First-principles data

[PBE] δ′-niobium mononitride (space group P6_3/mmc), neutral Nb vacancy (V(Nb)), 36-atom cell: density of states within about 0.4 eV of the Fermi level = 0.263 states/eV per atom
[PBE] C1 Hf1 N3 Ti3 (space group P4/mmm), neutral Hf vacancy (V(Hf)), 32-atom cell: density of states within about 0.4 eV of the Fermi level = 0.333 states/eV per atom